Computed values

Formula; Space group; System; measured; Method; Remark; Result
hexagonal ordered Hf0.5Ti0.5N; P-6m2, hexagonal; -; -; SevenNet-0 (machine-learned potential); without LO-TO splitting; top zone-centre optical mode 643 1/cm
FeB-type HfSi; -; -; -; DFT (PBE); -; near-Fermi-level density of states (DOS, window half-width ≈ 0.2 eV) 0.224 states/eV per atom
trigonal Pt3Se8V; P-3m1, trigonal; freestanding sheet, 1-layer; -; DFT-LDA; -; vacuum work function 5.62 eV
chalcopyrite CuInS2(110) slab; -; film 7.9 angstroms in thickness; bulk CuInS2 (chalcopyrite, I-42d): band gap 1.53 eV; PBE+D4; -; calculated bandgap energy 0.68 eV
orthorhombic Si4TaTi; F222, orthorhombic; -; -; r2SCAN meta-GGA; -; near-Fermi-level density of states (DOS, window half-width ≈ 0.4 eV) 0.266 states/eV per atom
trigonal ordered Ge0.75Si0.25(11-20) slab; P3m1, trigonal; H-passivated thin film, t = 6.0 Å; -; DFT (PBE); -; conduction band minimum below the vacuum level 3.14 eV
rhombohedral GeN4Si2; R3m, rhombohedral; O on the N site (site 4 of 4), 1 out of 16; -; DFT (PBE); -; "a 5.617 angstrom; c lattice constant 14.09 angstrom; mean dopant–neighbour distance over the 4 closest atoms 1.969 angstrom; volumetric strain based on volume per atom 1.659 %"
monoclinic Al7As6P; Cm, monoclinic; Cd on the Al site (site 1 of 4), 1 out of 14; -; DFT (PBE); -; substitution energy E_sub 1.57 eV
monoclinic MoP4(001) slab; C2/c, monoclinic; film 5.5 angstroms in thickness; -; DFT-LDA; -; near-Fermi-level density of states (DOS, window half-width ≈ 0.2 eV) 0.375 states/eV per atom
rhombohedral COTi2(10-10) slab; R-3m, rhombohedral; film 5.2 angstroms in thickness; -; DFT (PBEsol); -; near-Fermi-level density of states (DOS, window half-width ≈ 0.2 eV) 0.611 states/eV per atom
triclinic Al2InN6Sc2Y; P1, triclinic; -; -; HSE06 hybrid DFT; -; calculated bandgap energy 3.54 eV
cubic GaN(110) slab; -; film 11.1 angstroms in thickness; GaN (P63mc): electron affinity 4.1 eV; DFT (PBEsol); -; conduction band minimum below the vacuum level 4.26 eV
monoclinic Co3Cu2; C2/m, monoclinic; -; -; MEAM (force field); -; bulk modulus B0 161 GPa
WCo; P-6m2; (11-20) surface, 4.0 Å film; -; DFT (PBEsol); -; E_surf 3.04 J m-2
O2Zr; -; slab model of the (010) surface, roughly 8 Å in thickness, outermost Zr sites occupied by Hf; -; TPSS; -; conduction band minimum below the vacuum level 1.64 eV
trigonal Al6NiPt3; P3m1, trigonal; -; -; PET-OMat-S (machine-learned potential); -; bulk modulus B0 145 GPa
wurtzite CdTe; P63mc; (11-20) surface, 14.0 Å film; CdTe (phase not stated): ionisation energy 5.78 eV (p-type, quoted as hole affinity); RPBE+D3; -; ionization potential (IP) 5.29 eV
orthorhombic PdPtS2(110) slab; Pmm2, orthorhombic; film 15.1 angstroms in thickness; -; DFT (PBE); -; conduction band minimum below the vacuum level 5.19 eV
monoclinic ordered Ge1.5Si1.5N4; Cc, monoclinic; neutral N vacancy (site 2 of 8), 28-atom cell, chemical potentials of the pure elements; -; MACE-MPA-0 (machine-learned potential); -; E_form 3.81 eV
Co; Fm-3m; (110) surface, 3.7 Å film; Co (fcc, Fm-3m): work function 5 eV; DFT (PBEsol); -; vacuum work function 4.48 eV
beta-Si3N4; P63/m; (0001) surface, 5.9 Å film; Si3N4 (phase not stated): mean surface energy 1.8 J/m² (clean powder surface); PET-MAD-S 1.6 (machine-learned potential); -; E_surf 2.89 J m-2
Nb2CN; R-3m; Ti substituting for Nb, 25% Ti; -; r2SCAN meta-GGA; -; "a 3.117 angstrom; c lattice constant 15.34 angstrom; mean dopant–neighbour distance over the 6 closest atoms 2.178 angstrom; volumetric strain based on volume per atom -2.864 %"
Ta2NbWO8; P-1; -; -; DFT (PBEsol); -; near-Fermi-level density of states (DOS, window half-width ≈ 0.4 eV) 0.425 states/eV per atom
trigonal Pd2Pt; P-3m1, trigonal; Ru on the Pd site (next to 12 Pd), 1 out of 16; -; r2SCAN+rVV10; doubtful: it includes the strain energy of another functional's geometry; substitution energy E_sub 0.65 eV
trigonal ordered W0.5Mo0.5Al5; P312, trigonal; Si on the Al site (site 2 of 5), 1 out of 30; -; DFT (PBEsol); -; substitution energy E_sub 0.38 eV
orthorhombic ordered In0.25Ga0.75Sb0.75As0.25; Amm2, orthorhombic; neutral Ga vacancy (next to 2 As and 2 Sb), 32-atom cell, chemical potentials of the pure elements; -; r2SCAN+D3(BJ)-ATM; -; E_form 2.26 eV
tetragonal ordered Cd0.8Hg0.2S; I-4m2, tetragonal; -; -; DFT (PBE); without LO-TO splitting; top zone-centre optical mode 275 1/cm
rock-salt ClLi(110) slab; -; film 14.3 angstroms in thickness; -; HSE06@PBE; -; conduction band minimum below the vacuum level 1.31 eV
tetragonal GaGeMn(100) slab; P4/nmm, tetragonal; film 7.9 angstroms in thickness; -; DFT (PBE); -; "⟨dNN⟩ 2.505 angstrom; height difference between the highest and lowest nuclei in the film 6.382 angstrom; minimum nearest-neighbour distance 2.465 angstrom"
trigonal Cd3MgO6Zn2; P3m1, trigonal; neutral O vacancy (site 5 of 6), 36-atom cell, chemical potentials of the pure elements; -; SevenNet-0 (machine-learned potential); -; E_form 2.31 eV
Nb2O5; Pmmn; (010) surface, 6.4 Å film; -; DFT (PBEsol); -; E_surf 0.74 J m-2
tetragonal CSi; I-4m2, tetragonal; B on the Si site, 6.25% B doping, +1% biaxial strain in the (001) plane; undoped CSi (hexagonal, P63mc): band gap 2.86 eV (single crystal, 300 K, indirect, optical absorption); PBEsol+D3(BJ); -; "calculated largest spacing between adjacent energy levels near the Fermi level 0.697 eV; calculated energy gap between occupied and unoccupied states 0.000 eV"